Simulation summary

r²SCAN gives the point defect As_O in α-quartz SiO2 (P3221, no. 154) (charge +1) (remark: the ground state's spin is unsure) a q_Bader(O) for one atom 3.2 Å from the defect center of -1.60 e, an avg. Bader charge (2 O sites, 3.3 Å from defect center) of -1.60 e, a q_Bader(O) for one atom 3.5 Å from the defect center of -1.61 e, a q_Bader(Si) for one atom 3.5 Å from the defect center of 3.23 e and a q_Bader(Si) for one atom 4.0 Å from the defect center of 3.23 e.